Simulation summary

Within rev-vdW-DF2, Ru₂GaP (P4/mmm) is found to have an E_f of -0.36 eV per atom.

Within r²SCAN, Ti₂RuZn (P4/mmm) (uniaxial strain ε = +1% along [001]) is found to have a computed band gap Eg of 0.00 eV.